Computed values

DFT-HSE06 run on HfRb₄S₄ in I4̄2m, tetragonal, P = 4 GPa finished: a = 7.489 Å, c = 10.71 Å, crystallographic density Dx = 3.586 g/cm^3, nearest-neighbor distance averaged over all atoms = 2.679 Å, minimum distance from Rb to its nearest neighbors = 3.054 Å, distance from rubidium to the furthest atom in its first coordination sphere = 3.056 Å